Compound  Symmetry  System  Method  Remark  Result
amorphous InGaZnO$_{4}$ with a low mass density of 5.24 g cm⁻³  -  O atom (bonded to 1 In, 2 Ga and 1 Zn at 1.91 to 2.21 Å), defect-free, quenched sample 1  LAK on r2SCAN geometries  such values missed their lab check; a learned potential made the glass  quadrupole coupling C_Q of ¹⁷O 3.67 MHz
Si vacancy close to the Si(001)/SiO$_{2}$ interface in model no. 3  -  2.0 Å into the Si from interface 2, at a site bonded to 4 Si  hybrid DFT (HSE06)  one site in one model; one charge is only metastable; the defect moves or rebonds away from this site; includes a wider rearrangement of the stack; not converged with the cell's size; this method missed its lab check  transition level above valence band of Si (+1/0) -1.45 eV; transition level below conduction band of Si (+1/0) 2.57 eV; transition level above valence band of amorphous SiO2 (+1/0) 2.70 eV; transition level below conduction band of amorphous SiO2 (+1/0) 4.77 eV; transition level above valence band of Si (0/-1) 1.51 eV; transition level below conduction band of Si (0/-1) -0.39 eV
amorphous SiO2  -  one H2O molecule, at one cell's bottleneck, in a ring of 11 Si and 11 O atoms, centred 2.18 Å from the nearest atom of the undisturbed glass, closest contact H to O 1.71 Å  PBE0-D3(BJ) on r2SCAN+rVV10 geometries  the same calculation in r2SCAN+rVV10 missed its lab check on average over such films; a learned potential made the glass; a lower path may be missing; the top is approximate, as no saddle converged  barrier to permeation (highest point of the easiest path through the glass, relative to the free gas) 0.24 eV; barrier to diffusion (highest point of the easiest path through the glass, relative to the lowest site) 0.73 eV
Cp(ads) + O(ads) → cyclo[CCHCHCHCH](ads) + OH(ads) on the W(110) surface  -  -  rev-vdW-DF2  -  C-H distance in the transition state (breaking bond) 1.56 Å; H-O distance in the transition state (forming bond) 1.15 Å; magnitude of the transition state's imaginary frequency (rigid slab) 980 cm-1; net Bader charge on the adsorbate in the transition state -1.93 e; zero-point correction to the forward barrier -0.14 eV
amorphous In-Ga-Zn oxide (In:Ga:Zn = 1:2:1)  -  O atom (bonded to 3 In and 1 Zn; 3.90 Å from the defect) at interstitial H (charge -1; as a hydroxyl; nearest metals In at 2.5 Å, In at 2.6 Å, In at 2.6 Å, Ga at 2.9 Å and In at 3.0 Å)  DFT (r2SCAN)  such values missed their lab check; a learned potential made the glass; it may ionize in a larger cell; metals trap two of the electrons, and in HSE06 such forms are almost never as stable as charge +1; includes a lasting rearrangement of the glass  quadrupole coupling C_Q of ¹⁷O -1.50 MHz; field-gradient asymmetry η 0.70
Zr  P63/mmc  slip by 1/3[-12-10] on (10-10)  LDA on r2SCAN geometries  not checked against measurements  unstable stacking fault energy (relaxed only along the normal) 163 mJ/m²
solid Ir(hfac)(C2H4)2  -  molecular crystal, space group Pnma, 4 formula units per primitive cell, hypothetical packing copied from the Rh analogue  rev-vdW-DF2  -  mean Ir-O bond length 2.066 Å; mean Ir-C bond length 2.124 Å; shortest intermolecular C-H contact 2.76 Å; shortest intermolecular F-H contact 2.47 Å; shortest intermolecular H-H contact 2.30 Å; shortest intermolecular Ir-Ir contact 4.00 Å
an extra Ru atom in amorphous La2O3  -  charge +4, Fermi level at mid-gap, mean over cells' lowest sites  PBEsol on r2SCAN geometries  not checked against measurements; a learned potential made the glass; the glass settled further in some cells  solution energy (against bulk Ru) 2.68 eV; solution energy (against a free Ru atom) -5.09 eV
diamond-cubic Ge  Fd-3m  interstitial Ru  hybrid DFT (HSE06)  an unsure finite-size correction; a lower state may be missing; a charge may not be stable; this method missed its lab check on levels  zero phonon line (electron capture at charge 0) 0.38 eV; relaxation energy (electron capture at charge 0) 0.30 eV; mean phonon energy (electron capture at charge 0) 16 meV; lower bound on the Huang Rhys factor (electron capture at charge 0) 18.5; classical barrier to nonradiative capture (electron capture at charge 0) 0.01 eV
reaction MoO(acac)2(OH)* → MoO(acac)2* + OH* on Mo(110)  -  acac: acetylacetonate  r2SCAN+rVV10//rev-vdW-DF2  the same calculation in rev-vdW-DF2 missed its lab check  activation barrier from the adsorbed reactant 0.82 eV
Ti(CH3CH(CH2)CH3)F3 adsorbed on Al-terminated γ-TiAl(110)  -  -  r2SCAN+rVV10//rev-vdW-DF2  the same calculation in rev-vdW-DF2 missed its lab check; the slab's lower magnetic state isn't used  formation energy (against Ti(s), CH4(g), HF(g) and H2(g)) -4.48 eV
Si$_{22}$C$_{22}$O$_{33}$H$_{66}$ model of organosilicate glass (SiCOH) with a methyl-to-silicon ratio of 1  -  reaction Si-CH3 + H2O → Si-OH + CH4 of one molecule with one Si-CH3 bond, at one 1.83 Å bond picked for a low product, with the attacked Si bonded to 3 O and 1 C, and the leaving C to 3 H and 1 Si at angles of 108°, 111° and 113° to the bond  transition-state theory on r2SCAN+rVV10  not checked against measurements; the glass is a bond-switching model; may be several orders of magnitude too high; no tunnelling or back reaction  log10 of the rate constant in s⁻¹ (once the molecule is beside the bond, 25 °C) -19.0; log10 of the rate per bond in s⁻¹ (in equilibrium with the gas at 1 bar, 25 °C) -26.0
an interstitial H2 molecule in amorphous In-Ga oxide (In:Ga = 3:1)  -  Fermi level at the conduction band minimum, against H2 gas  hybrid DFT (HSE06)  a learned potential made the glass; not checked against measurements  standard deviation over sites beside voids of the formation energy (charge 0, where H2 stays whole) 0.07 eV
single Ru interstitial in amorphous sp² BN  -  charge +1, Fermi level at mid-gap, mean over cells' lowest sites  PBEsol on r2SCAN geometries  not checked against measurements; the glass is a bond-switching model; the glass settled further in some cells  solution energy (against bulk Ru) 2.69 eV; solution energy (against a free Ru atom) -5.08 eV
gas-phase dissociative electron attachment e⁻ + GaCl(NMe2) → GaCl⁻ + NMe2  -  -  r2SCAN-D4//ωB97X-D3(BJ)  not checked against measurements  thermochemical threshold energy at 0 K 0.52 eV
amorphous HfO2 with 6.7 OH per nm²  -  bis(cyclopentadienyl)dimethylhafnium adsorbed on a full inhibitor layer of acetic acid (bound by AcOH + OH* → C2H3O2* + H2O; 6.7 per nm²), less one molecule per cell,, 1.19 nm² cell  r2SCAN+rVV10  not checked against measurements; one patch of a glass that a learned potential made  molecular adsorption energy (negative if bound) -0.74 eV
reaction cyclo[CH(SiH2)CHCHCHCH]* → (Cp)* + SiH2* on Sc/Si-terminated ScSi(010) (axes c < a < b)  -  -  optB88-vdW//rev-vdW-DF2  the same calculation in rev-vdW-DF2 missed its lab check; the program warned about an electronic state  activation barrier from the adsorbed reactant 0.28 eV
gas-phase reaction between HfCl$_{4}$ and SiF$_{2}$ yielding the insertion product Hf(SiClF$_{2}$)Cl$_{3}$  -  -  ωB97X-D3(BJ)  the bond is only partly broken in the product  reaction entropy at 298 K and 1 bar -151.3 J/(mol K); zero-point contribution to the reaction enthalpy 6.2 kJ/mol
gaseous Al(Me-amd)I2  -  10 Pa in 100 Pa of N2, Me-amd: N,N'-dimethylacetamidinate  unimolecular rate theory on ωB97M(2)//PBE0-D3(BJ)  the same calculation in ωB97M-V missed its lab check on main-group rates  log10 of an upper bound on the total one-step unimolecular decomposition rate in s⁻¹ (100 °C) -23.2; log10 of an upper bound on the total one-step unimolecular decomposition rate in s⁻¹ (200 °C) -15.4; log10 of an upper bound on the total one-step unimolecular decomposition rate in s⁻¹ (300 °C) -10.3; log10 of an upper bound on the total one-step unimolecular decomposition rate in s⁻¹ (400 °C) -6.7; temperature at which an upper bound on the total one-step unimolecular decomposition rate reaches 0.01 s⁻¹ 600 °C
amorphous In-Ga-Zn oxide (In:Ga:Zn = 2:3:1)  -  In atom (bonded to 6 O; 3.79 Å from the defect) at an O vacancy holding one H (charge +1; as H on metal; the missing O was bonded to 1 In and 2 Ga; nearest metals Ga at 1.8 Å, In at 2.2 Å, Ga at 2.9 Å, Ga at 3.4 Å and Ga at 3.6 Å)  HSE06 on r2SCAN geometries  such values missed their lab check, which had only other elements; a learned potential made the glass; includes a lasting rearrangement of the glass  quadrupole coupling C_Q of ¹¹⁵In -233 MHz
gas-phase reaction Hf(MeCp)2(CH3)2 + cyclo[OSiH2OSiH2] → Hf(OSiH2OSiH2CH3)(MeCp)2(CH3)  -  second reactant: a molecular model of a siloxane ring of two Si; surface modeled: silica  transition-state theory with Eckart tunneling on PBE0-D3(BJ)//ωB97X-D3(BJ)  not checked against measurements; overstated, as the saddle lies below the reactants  log10 of the rate constant in cm³ molecule⁻¹ s⁻¹ (100 °C, high-pressure limit) -17.5; log10 of the rate constant in cm³ molecule⁻¹ s⁻¹ (200 °C, high-pressure limit) -17.3; log10 of the rate constant in cm³ molecule⁻¹ s⁻¹ (300 °C, high-pressure limit) -17.1; log10 of the rate constant in cm³ molecule⁻¹ s⁻¹ (400 °C, high-pressure limit) -17.0
pair of neutral N and Ar atoms in vacuum  -  lowest electronic state found, head-on collision, by centre-of-mass energy  scalar-relativistic CCSD(T)  not checked against measurements  distance of closest approach (at 1000 eV) 0.329 Å; distance of closest approach (at 3000 eV) 0.1979 Å
In-Ga-Zn oxide (amorphous, 1:1:4 metal atomic ratio)  -  Zn atom (bonded to 3 O; 3.88 Å from the defect) at an O vacancy holding two H (charge 0; as two H on metals; the missing O was bonded to 1 In and 3 Zn; nearest metals Zn at 1.9 Å, Zn at 2.1 Å, Zn at 2.3 Å, In at 2.6 Å and Zn at 3.1 Å)  DFT (r2SCAN)  not checked against measurements; a learned potential made the glass; with the core hole its sign may differ  initial-state Zn 1s binding-energy shift (relative to its element's mean in the defect-free film) 0.94 eV; initial-state Zn 1s binding-energy shift (relative to the same atom without the defect) 0.06 eV
pristine (100) surface of TiN  -  reaction [C4H11O3Si]* + Ru(tmm)(CO)3 → [C4H11O3Si]Ru(tmm)(CO)2* + CO (Ru(tmm)(CO)3 = tricarbonyl(trimethylenemethane)ruthenium) at a full inhibitor layer of butyltrihydroxysilane (bound by Si(nBu)(OH)3 → SiC4H11O3* + ½ H2; 5.6 per nm²), 1.78 nm² cell, gas at 10 Pa  transition-state theory on optB88-vdW//r2SCAN+rVV10  not checked against measurements; from a constrained structure, not a true saddle; its electronic state is in doubt; with estimated vibrations  Arrhenius activation energy of the reaction from the adsorbed state (250 °C) 8.22 eV; log10 of the rate constant of the reaction from the adsorbed state in s⁻¹ (250 °C) -67.8